Task: estimate the r2SCAN result for Ru2Sb3Te (Pm).
Answer: elastic stiffness C46 0.3 GPa